Formula  Symmetry  System  Theory  Remark  DOS within ~0.2 eV of E_F [states/eV per atom]
Ir2AlB  Cmcm  on the lattice of Ir2GaB  MS1  -  0.256
RbRuS2  C2/c  -  r2SCAN  doubtful: the average over energy may be far from the value at the Fermi level itself, and can even change the other way  0.780